r2SCAN on r2SCAN+rVV10 geometries predicts that the reaction Ge-S + HBr → Ge-Br + H-S of one molecule with one Ge-S bond in non-crystalline GeS2 (mean of representative bonds, n = 3) (remark: the same calculation in r2SCAN+rVV10 missed its lab check on reaction energies; a learned potential made the glass) has an overall reaction energy from the free gas molecule and guest-free glass to the product (negative if downhill) of 0.26 eV.
LAK on r2SCAN geometries gives a Zn atom (bonded to 4 O; 2.57 Å from the defect) (the higher in coupling of 2 such) at interstitial H (charge +1; as a hydroxyl; nearest metals Zn at 2.3 Å, Zn at 2.3 Å, Zn at 2.5 Å, Zn at 2.6 Å and Zn at 2.6 Å) in amorphous ternary oxide containing gallium and zinc in a mole ratio of 1 to 5 (remark: such values missed their lab check; a learned potential made the glass) a nuclear quadrupole coupling constant C_Q of ⁶⁷Zn of 32.3 MHz.